Computed values

When an In atom (with a share of the trapped electrons; neighbours O at 2.07, 2.28, 2.29 and 2.37 Å; nearest metal Zn at 2.73 Å; 2.83 Å from the defect) at interstitial H (charge -1; as a hydroxyl; nearest metals Zn at 2.4 Å, Ga at 2.4 Å, Ga at 2.5 Å, Ga at 2.6 Å and In at 2.7 Å) in amorphous InGaZnO4 of low density (5.53 g/cm³) is calculated with HSE06 ΔSCF on r²SCAN geometries (remark: not checked against measurements; a learned potential made the glass; metals trap two of the electrons, and in HSE06 such forms are almost never as stable as charge +1; includes a lasting rearrangement of the glass; without the cell's charged background, about 0.2 eV higher per unit of positive charge), the E_B(In 3d) − ⟨E_B(In 3d, defect-free film)⟩ is -0.51 eV.